## bilayer of a-SiO2 on top of a-InGaZnO4, O atom (bonded to 1 O at 1.45 Å and 2 Zn at 1.99 to 2.04 Å; bonded to the added O; 2.5 Å into the amorphous InGaZnO4 from the interface) at interstitial O (charge 0; 1.7 Å into the amorphous InGaZnO4 from the interface) in a stack
r2SCAN ΔSCF on HSE06 geometries results
remark: atoms' shifts narrowly missed their lab check; one small model of the interface
core-level O 1s binding-energy shift (relative to the same atom without the defect): 1.25 eV